Computed values

mBEEF run on LaPS (Pnma, no. 62), Si_P, 12.5% Si-doped (remark: doubtful: the moment doesn't fit the electron count, so bands are partly filled on this k-mesh) finished: net spin moment of the cell = 0.877 μB, largest spin moment on one atom = 0.124 μB
SOGGA run on Ga2Te3 (I41md), P substituting for Te (2-fold site), 1 in 18 (remark: doubtful: the moment doesn't fit the electron count, so bands are partly filled on this k-mesh) finished: net spin moment of the cell = 0.769 μB, largest spin moment on one atom = 0.251 μB
r2SCAN run on MnFe2Al (I4/mmm), Ag substituting for Mn, 1 in 8 (remark: doubtful: the moment doesn't fit the electron count, so bands are partly filled on this k-mesh) finished: net spin moment of the cell = 20.12 μB, largest spin moment on one atom = 3.363 μB
PBEsol run on Sr2MnTe2F2 (P-4m2), Cu substituting for Mn, 1 in 4 (remark: doubtful: the moment doesn't fit the electron count, so bands are partly filled on this k-mesh) finished: net spin moment of the cell = 4.222 μB, largest spin moment on one atom = 3.964 μB
r2SCAN run on cubic STO, Er_Sr, on 1 of 8 sublattice sites (remark: doubtful) finished: net spin moment of the cell = 2.716 μB, largest spin moment on one atom = 2.670 μB
r2SCAN run on K₂SrThSe₄ (P2/m, no. 10), As_Se (next to 3 K, 2 Sr and 1 Th), on 1 of 16 sublattice sites finished: net spin moment of the cell = 1 μB
PBEsol+SOC run on BaCu₂O₄ (I4₁/a, no. 88), Cl_O, on 1 of 16 sublattice sites finished: net spin moment of the cell = 0.997 μB, largest spin moment on one atom = 0.287 μB, largest orbital moment on one atom, in size = 0.017 μB
HSE06 run on K₂CaCdSb₂ (P4̄m2, no. 115), Bi_Cd, on 1 of 4 sublattice sites (remark: doubtful) finished: net spin moment of the cell = 0.239 μB, largest spin moment on one atom = 0.053 μB